tetragonal BaZnSi₃ (I4mm), on the lattice of BaZnAl3; HSE06; DOS within ~0.2 eV of E_F: 0.403 states/eV per atom